First-principles data

At the rev-vdW-DF2 level, H2(a) → 2 H(a), CoAl(110), Al/Co termination (remark: it probably has a faster way to split; the saddle is mainly another motion than the bond's breaking) shows a H-H distance in the transition state (breaking bond) of 0.76 Å, a magnitude of the transition state's imaginary frequency (rigid slab) of 291 cm-1, a net Bader charge on the adsorbate in the transition state of -0.02 e and a zero-point correction to the forward barrier of 0.01 eV.
According to rev-vdW-DF2, H2(a) → 2 H(a) over Ir(111) predosed with Si to 16.5 atoms/nm² (slab area 1.03 × 10⁻¹⁴ cm² per cell) (remark: the layer has a lower arrangement that the search missed; the layer is metastable) has a H-H distance in the transition state (breaking bond) of 1.02 Å, a magnitude of the transition state's imaginary frequency (rigid slab) of 1139 cm-1, a net Bader charge on the adsorbate in the transition state of -0.31 e and a zero-point correction to the forward barrier of -0.04 eV.
According to rev-vdW-DF2, the reaction H2* + F* → HF* + H* on Si-terminated MnP-type RhSi(011) (axes b < a < c) (remark: a lower path, on which other bonds change too, may exist) has a H-H distance in the transition state (breaking bond) of 1.10 Å, a H-F distance in the transition state (forming bond) of 1.16 Å, a magnitude of the transition state's imaginary frequency (rigid slab) of 973 cm-1, a net Bader charge on the adsorbate in the transition state of -0.78 e and a zero-point correction to the forward barrier of 0.02 eV.
At the rev-vdW-DF2 level, the reaction H2* → 2 H* on Al-terminated θ-CuAl2(001) precovered with 2.7 (Cp) per nm² (1.83 nm² cell) shows a H-H distance in the transition state (breaking bond) of 1.19 Å, a magnitude of the transition state's imaginary frequency (rigid slab) of 1149 cm-1, a net Bader charge on the adsorbate in the transition state of -0.66 e and a zero-point correction to the forward barrier of -0.05 eV.
According to rev-vdW-DF2, the reaction H2* → 2 H* on Ru(0001) precovered with 2.9 tmm per nm² (1.02 nm² cell, tmm: trimethylenemethane) has a H-H distance in the transition state (breaking bond) of 1.06 Å, a magnitude of the transition state's imaginary frequency (rigid slab) of 554 cm-1, a net Bader charge on the adsorbate in the transition state of -0.12 e and a zero-point correction to the forward barrier of -0.06 eV.
At the rev-vdW-DF2 level, the reaction H2* → 2 H* on Rh(111) precovered with 2.5 (Cp) per nm² (1.57 nm² cell) shows a H-H distance in the transition state (breaking bond) of 1.05 Å, a magnitude of the transition state's imaginary frequency (rigid slab) of 378 cm-1 and a net Bader charge on the adsorbate in the transition state of -0.04 e.